Simulation summary

compound & space group & case & functional & remark & surface energy [J/m2] \\
\hline
Hf1 P2 Sb2 Zr3 & P3m1, #156 & (11-20) face, 3.8 Å slab & HSE06 hybrid DFT & doubtful: it includes the strain energy of another functional's geometry & 1.23 \\